Calculated properties

Ba2AuN (R-3m) / HSE06 / calculated direct gap E_g^dir 1.10 eV
cubic Hg3Se2Cl2 (I2_13) / r2SCAN / crystal density 7.12 g/cm^3 / energy relative to the most stable decomposition products -56 meV/atom / cohesive energy E_c 1.86 eV per atom; vs expt.: density = 7.65 g/cm³ (cubic, X-ray density)
Be(BF4)2 (C2) / r2SCAN / magnetic moment per atom 0.00 μB per atom
tetragonal SrHfO3 / r2SCAN / mean atomic volume 13.7 Å³/atom
Na2NiP2O7 (P-1) / r2SCAN / E_form -2.22 eV per atom
orthorhombic NdPt3Si2 (Imma) / r2SCAN (remark: 4f moments left out) / largest local moment 0.14 μ_B / net magnetization 0.03 T / absolute value of the spin polarization at E_F 5 % / energy change from FM to the most stable non-FM ordering 11 meV per magnetic atom
Rb2Cr3F9 (P1) / r²SCAN+U / calculated direct gap E_g^dir 0.50 eV
hexagonal KCdAs (P6_3/mmc) / r²SCAN+rVV10 / E_form -0.52 eV per atom
orthorhombic LiYbInPb (Pmmm) / r2SCAN / E_form -0.48 eV per atom
monoclinic Th3B2C3 (P2/m) / r2SCAN / crystal density 9.66 g/cm^3 / energy relative to the most stable decomposition products 2 meV/atom / cohesive energy E_c 7.17 eV per atom / density of states at the Fermi energy 0.298 per eV per atom; vs expt.: density = 9.94 g/cm³ (from unit cell)
tetragonal KSrBi (P4/nmm) / r²SCAN+rVV10 / mean atomic volume 45.0 Å³/atom
orthorhombic HfTiNi2Si2 (Pmn2_1) / PBE / E_form -0.86 eV per atom
CsSnF3 (Cmcm) / r²SCAN+rVV10 / incompressibility 22 GPa
tetragonal PaAl2 (I4_1/amd) / r2SCAN / magnetic moment per atom 0.00 μB per atom
PtCrO4 (I41md) / r2SCAN / magnetic moment per atom 0.33 μB per atom
tetragonal AuP (I4/mmm) / r2SCAN / E_form -0.10 eV per atom